Computed values

r2SCAN + Landauer transport gives Mo replacing Si at a (101) twin boundary in NiSi (MnP-type) (areal solute density 1.98 atoms/nm²) (remark: this method missed its lab check on pure metals' clean boundaries; a lower structure may exist; may not be converged) a solute-induced increase in specific grain boundary resistance of 0.83 fΩ m², an ASR (area-specific resistance) of 2.51 fΩ m², a mean probability of electron backscattering at the interface of 61.0 % and a specific Landauer conductance (per unit area) of 0.2436 ×10¹⁵ S/m².
r2SCAN+rVV10 on rescaled r2SCAN geometries gives the V_Ir–B complex in tetragonal IrO<sub>2</sub> (P4<sub>2</sub>/mnm) (3-fold O-coordinated B, relative to the defect-free host, chemical potentials of α-rhombohedral B and pure Ir) (remark: not checked against measurements) a dissolution energy neglecting zero-point vibrations of -1.45 eV.
DD-r2SCAN gives substitutional Ag on the Ge site in rutile GeO<sub>2</sub> (spin magnetic moments of 1 and 2 μB in charge states 0 and -1, respectively) (remark: such values missed their lab check) an emission FWHM at 0 K for electron capture in charge state 0 of 0.67 eV and a full width at half maximum of the emission band at 0 K for hole capture at charge -1 of 0.59 eV.
ωB97M-V/SMD//B3LYP-D4 predicts that the third intermediate in the aqueous cleavage of the Si-N bond of SiF2-NH in the ring SiF2NH(SiH2NH)3 (a cluster model of silicon nitride) by F⁻ (3 further explicit waters, etchant at 1 mol/L, associative path; at this point: adduct) has a Si(central)–N(leaving) Wiberg index of 0.54, an IAO charge on the central Si atom of 1.88 e, a charge of the departing N atom in the intrinsic atomic orbital basis of -0.99 e and a Wiberg bond order of the new Si–O bond of 0.74.
binary-encounter-Bethe (BEB) theory on G0W0 levels//ωB97X-D3(BJ) gives gaseous CHF=CF (name: 1,2-difluorovinyl radical) (remark: not checked against measurements) an electron-impact TICS at 100 eV of 6.16 Å², an electron-impact TICS at 200 eV of 5.43 Å², an electron-impact TICS at 500 eV of 3.47 Å² and an electron-impact TICS at 1000 eV of 2.18 Å².
a mean-field microkinetic model on RPBE//rev-vdW-DF2 (worse than guessing on published processes) predicts that Pt growth on Pt(111) by thermal ALD, half-cycle A: Pt(CH<sub>3</sub>)<sub>2</sub>(CO)<sub>2</sub>, half-cycle B: H<sub>2</sub>O<sub>2</sub> (doses: 10 Pa for 2 s then 100 Pa for 10 s, with 5 s purges) (remark: this model missed its lab check; the model has no sink for the precursor's carbon, so any that stays limits growth; saturation is unsure, as dense layers rebuild the surface; no growth of Pt, with solid C favoured; that may be false, as this functional puts deposition too far uphill) has a net Pt loading per cycle at T = 100 °C of 0.023 atoms/nm².
r²SCAN gives the Sr–F complex (Sr<sub>Hf</sub>–F<sub>i</sub>) in m-HfO<sub>2</sub> (charge -3, atom: F with 3 Hf at 2.21 to 2.82 Å, 7 O at 2.36 to 2.75 Å and 1 Sr at 2.48 Å, part of the defect) a ground-state Bader charge of F of -0.81 e.
GGA-PBEsol predicts that diffusion of the pair of substitutional Ag and a vacancy on Ni sites along the Σ5 (310)[001] symmetric tilt grain boundary in CsCl-type NiAl (remark: not checked against measurements) has a segregation energy referenced to the identical defect in bulk NiAl (negative values favor segregation) of -1.49 eV.
r²SCAN gives the V_Si–Cl complex in orthorhombic IrSi (Pnma) (chlorine with 6 Ir and 2 Si in its coordination shell) a Cl LVM energy (lowest of 3 modes, fixed host) of 23 meV, a second-lowest of the three local vibrational mode energies of Cl (host atoms fixed) of 26 meV and a highest of the three localised-mode energies of chlorine (frozen host) of 26 meV.
r²SCAN gives vanadium diffusion via vacancies in cubic AlIr (Pm-3m) (substituting for Al, as a complex with a vacant Al site) (remark: not checked against measurements; the ideal crystal is unstable in this method; activation energies built on it missed their lab check) a 3D migration barrier of 3.56 eV and a highest saddle-point energy for solute jumps, relative to the most stable solute–vacancy pair of 3.56 eV.
DD-r2SCAN + one-dimensional multiphonon theory with HSE06 coupling predicts that the Zr–vacancy complex (Zr<sub>Ga</sub>–V<sub>Ga</sub>) in beta-Ga<sub>2</sub>O<sub>3</sub> (Ga sites with 4 O at avg. 1.84 Å and 6 O at avg. 2.00 Å, spin moment 1 μB for charge -1 and 0 μB for charge -2, metastable state at charges -1 and -2) (remark: one charge is never the lowest (negative U); such values missed their lab check badly, and real capture can be far faster) has an electron trapping cross-section at 300 K, direct multiphonon mechanism, trap charge -1 before capture of 1.3e-20 cm².
GGA-PBEsol gives ZrO<sub>2</sub> in the polar orthorhombic Pca2_1 structure with Y replacing 3.12% and Gd replacing 3.12% of the cations, charge-balanced by vacancies on 1.56% of the O sites (stress-free, one SQS (Zr<sub>30</sub>YGdO<sub>63</sub>), homogeneous switching, polar layers become spacers and spacers become polar) (remark: the same calculation in r2SCAN+rVV10 missed its lab check; real films switch at far lower fields) an intrinsic coercive field for forward switching, from the steepest slope of the energy path of 7.5 MV/cm and a homogeneous-switching coercive field from the path's steepest slope, backward of 5.4 MV/cm.
HSE gives Co on Sn's site in rutile SnO2 (P42/mnm) (charge +1, spin 1, about C2v symmetry) (remark: the ground state is unsure) a total cobalt spin population of 1.00 electrons, a total oxygen spin population of 1.02 electrons and a total tin spin population of -0.02 electrons.
PBEsol on HSE06 geometries gives Y on Al's site next to interstitial N in wurtzite AlN (P63mc) (charge +1, spin 1, about C1 symmetry, nucleus: N with 4 Al at 1.84 to 1.91 Å, 2.89 Å from the atom with the most spin) an a<sub>iso</sub>(¹⁴N) of 2.59 MHz, a ¹⁴N dipolar HFCC A<sub>dip</sub> (A∥ = A<sub>iso</sub> + 2A_dip) of 0.97 MHz, a ¹⁴N NQCC of 0.34 MHz and a spin density integrated over the atom's Voronoi cell of 0.034 electrons.
LAK on r2SCAN geometries predicts that a Zn atom (bonded to 5 O at 1.99 to 2.20 Å) in a-In–Ga–Zn–O with cation ratio In:Ga:Zn = 5:1:3 (pristine structure from quench run 5) (remark: such values missed their lab check; a learned potential made the glass; the sign means little, as η is near 1) has a ⁶⁷Zn quadrupolar coupling constant C_Q of -18.0 MHz.
GGA-PBEsol predicts that perovskite SrZrO3 with 2 Bi for Sr and 1 Sr vacancy in 8 formula units (lowest arrangement found, stress-free, space group Pm, pseudocubic axes a ≤ b ≤ c, single domain at 0 K and fixed strain) (remark: the same calculation in r2SCAN+rVV10 missed its lab check; the cell is polar, so this may be a frozen ferroelectric's response) has an average total (electronic + ionic) dielectric constant of 42.4, a static ε<sub>r</sub> (E ∥ a) of 50.8, a static relative permittivity along the b axis of 35.4 and a total (ionic + electronic) dielectric constant in the c direction of 41.0.
r2SCAN on HSE06 geometries predicts that the C–P complex (C<sub>P</sub>–P<sub>In</sub>) in InP (charge 0, spin 1/2, about Cs symmetry, nucleus: In with 4 P at 2.56 to 2.58 Å, 2.58 Å from the atom with the most spin) has a spin density integrated over the atom's Voronoi cell of 0.036 electrons.
r²SCAN predicts that the Zr–vacancy complex (Zr<sub>La</sub>–V<sub>O</sub>) in hexagonal La<sub>2</sub>O<sub>3</sub> (charge q = +1, host site O (CN 6, d(O–La) = 2.73 Å)) has a Bader charge on a single O atom at 3.2 Å from the defect centre of -1.35 e, a Bader charge on a single O atom at 3.3 Å from the defect centre of -1.36 e, a Bader charge of one O atom 3.4 Å from the defect center (lower value of the 2 types at that distance) of -1.43 e, a Bader charge of one O atom 3.4 Å from the defect center (higher value of the 2 types at that distance) of -1.36 e, a Bader charge on a single O atom at 3.6 Å from the defect centre of -1.37 e and a Bader charge on a single La atom at 4.0 Å from the defect centre of 2.09 e.
binary-encounter-Bethe (BEB) theory on G0W0 levels//ωB97X-D3(BJ) predicts that gaseous SiHI2 (name: diiodosilyl radical) (remark: this method missed its lab check) has a maximum total electron-impact ionization cross section of 15.2 Å².
r²SCAN gives diffusion of interstitial He in hexagonal AlTi<sub>2</sub>C (P6<sub>3</sub>/mmc) (remark: not checked against measurements) an activation energy for migration in the (001) plane neglecting zero-point energy of 0.45 eV and a zero-point-corrected activation energy for migration in the (001) plane of 0.45 eV.
PBEsol on HSE06 geometries predicts that the Mg–N complex (Mg<sub>Si</sub>–N<sub>C</sub>) in 4H-SiC (P6<sub>3</sub>mc) (4H polytype, charge +1, spin 1, on the hexagonal site of C and the quasi-cubic site of Si, about Cs symmetry, nucleus: Si with 4 C at 1.85 to 1.88 Å, 1.85 Å from the atom with the most spin, mean of 2 alike, the higher in isotropic coupling's size of 2 such) (remark: the isotropic part lacks core polarization) has an isotropic hyperfine constant a(²⁹Si) of 8.28 MHz and an A<sub>dip</sub>(²⁹Si) (A∥ = A<sub>iso</sub> + 2A_dip) of 0.23 MHz.
LDA gives Mg-Si co-doped wurtzite Al<sub>0.67</sub>Sc<sub>0.33</sub>N with 2.08% Mg and 2.08% Si on the cation sites (cell relaxed to zero stress, single Al<sub>30</sub>Sc<sub>16</sub>SiMgN<sub>48</sub> SQS, all units switched together via the layered hexagonal phase) (remark: the same calculation in r2SCAN+rVV10 missed its lab check; real films switch at far lower fields) an intrinsic coercive field for forward switching, from the steepest slope of the energy path of 8.3 MV/cm and a homogeneous-switching coercive field from the path's steepest slope, backward of 7.8 MV/cm.
r²SCAN gives an O atom (bonded to 1 In, 1 Ga and 1 Zn; 2.57 Å from the defect) at an O vacancy (charge 0; the missing O was bonded to 1 In, 1 Ga and 1 Zn; nearest metals Zn at 1.5 Å, In at 1.6 Å, Ga at 2.6 Å, Ga at 3.3 Å and In at 3.7 Å) in amorphous InGaZnO4 (cooled at 3 K/ps) (remark: not checked against measurements; a learned potential made the glass; with the core hole its sign may differ) an O 1s BE shift (initial state only) vs. mean O BE of the defect-free film of -0.27 eV and an initial-state chemical shift of the O 1s XPS binding energy from the same atom's defect-free value of -0.09 eV.
r²SCAN gives silicon-doped InAlP<sub>2</sub> (P-4m2) containing 3.4×10²⁰ cm⁻³ of substitutional Si_Al (3.12% of that sublattice) (ordered alloy, neutral dopants in a periodic supercell, undoped r2SCAN lattice parameters) (remark: not checked against measurements) a SOC-induced change in E<sub>F</sub> − E<sub>CBM</sub> (undoped host, rigid-band approximation, same electron concentration) of 0.023 eV.